DFT results

Al2O3 [R-3c], mode I cleavage on (10-14), corundum-type structure, a cut that shares one atomic plane's atoms between the two sides, with O outermost on both sides | r2SCAN+rVV10 on r2SCAN geometries (remark: not checked against measurements; this cut was chosen for its relaxed work, and a flat one may break fewer bonds) | rigid work of separation (both faces together, unrelaxed) 7.27 J/m² | peak traction (in rigid separation, estimated at r2SCAN's peak opening) 47.6 GPa
CoAl [Pm-3m], mode I cleavage on (111), fracture surfaces ending in Al and Co layers respectively, originally 0.81 Å apart | r²SCAN (remark: not checked against measurements; alternating moments, which are left out, would lower it) | rigid work of separation (both faces together, unrelaxed) 6.37 J/m² | peak traction (in rigid separation) 39.5 GPa | opening at the peak traction 0.6 Å | rigid work of separation per broken bond 0.46 eV
BaF2 [Fm-3m], mode I cleavage on (100), CaF2-type lattice, split-layer cleavage with F outermost on each face | PBEsol on rescaled r2SCAN geometries (remark: not checked against measurements; this cut was chosen for its relaxed work, and a flat one may break fewer bonds) | rigid work of separation (both faces together, unrelaxed) 1.895 J/m² | peak traction (in rigid separation, estimated at r2SCAN's peak opening) 12.0 GPa
SrTiO3 [Pm-3m], mode I cleavage on (111), cubic perovskite, one atomic plane's atoms partitioned between the two cleaved sides, outermost O on one side and Sr plus O on the other | PBEsol on rescaled r2SCAN geometries (remark: not checked against measurements; in r2SCAN the structure is unstable, or nearly so, even before it's strained; may depend on the slab's thickness; this cut was chosen for its relaxed work, and a flat one may break fewer bonds) | rigid work of separation (both faces together, unrelaxed) 5.15 J/m²
LiF [Fm-3m], mode I cleavage on (111), fracture surfaces ending in Li and F layers respectively, originally 1.15 Å apart | r2SCAN+rVV10 on r2SCAN geometries (remark: not checked against measurements; may depend on the slab's thickness) | rigid work of separation (both faces together, unrelaxed) 10.24 J/m²